Calculated properties

Li2AgAuZrS4 (I222, no. 23); DFT-PBEsol; hole eff. mass (directional harmonic avg.) 0.740 m₀; G_Hill 17.34 GPa; Young's modulus E in the Hill approximation 44.70 GPa; Poisson's ratio (Voigt–Reuss–Hill average) 0.289; polycrystalline longitudinal sound velocity 3.545 km s⁻¹
delta-GaSe, -2% uniaxial strain along [1-100]; r2SCAN+D3(BJ); lattice parameter a 3.704 angstrom; c-axis length 32.30 angstrom; mass density 5.084 g/cm³; mean NN distance 2.434 angstrom; shortest Se–neighbor distance in the first coordination shell 2.438 angstrom; longest Se bond length in the first coordination shell 2.452 angstrom; vs measured: unstrained GaSe (hexagonal, layered): density 5.03 g/cm³; unstrained GaSe (δ, P63mc): a = 3.755, c = 31.99 Å (single crystal, X-ray diffraction)
Y3CuIn2Al3 (P-62m, no. 189); DFT-PBEsol; ΔEf -0.50 eV/atom
Ti3Fe2Ni (P4/mmm, no. 123); DFT-PBEsol; average volume per atom 12.6 A^3/atom
CaPbTi2O6 (Pmm2, no. 25); LC-ωPBE; calculated lowest direct bandgap 9.473 eV
Ca2Pd3Al (R-3m); MS-B86bl; electronic DOS in a window of about ±0.2 eV centered on the Fermi energy 0.388 states/eV per atom
TiPtAu (P4/nmm, no. 129); DFT-PBEsol; electronic DOS in a window of about ±0.2 eV centered on the Fermi energy 0.426 states/eV per atom; G_Hill 51.83 GPa; Young's modulus E in the Hill approximation 143.1 GPa; C11 226.7 GPa; C12 213.2 GPa; C13 148.5 GPa
NbW2S4Te2 (Cm, no. 8); BEEF-vdW; ΔEf -0.65 eV/atom
Sc2SnSe2S2 (Cm, no. 8); DFT-PBEsol; ΔEf -1.41 eV/atom
In5SnBi2SbTe (P1, no. 1); DFT-r2SCAN; average volume per atom 37.1 A^3/atom
MgZn3S2Te2 (R3m); DFT-r2SCAN; CBM effective mass 0.18 m₀
ordered In1.25Ga0.25Al0.5O3 (P1, no. 1), +3% biaxial strain in the (100) plane; PET-OMAD-S (machine-learned potential); strain energy 14.42 meV/atom; average of the two in-plane principal stresses (tension taken as positive) 6.380 GPa